DFT results

compound	space group	case	functional	result
BaPtGa3	C2/c	-	HSE12s	near-Fermi-level density of states (DOS, window half-width ≈ 0.4 eV) 0.366 states/eV per atom
KInGe2O6	C2/c	(001)-oriented surface, t_film = 5.4 Å	r²SCAN	average nearest-neighbor distance 1.858 Å; height difference between the highest and lowest nuclei in the film 5.424 Å; shortest nearest-neighbor distance 1.671 Å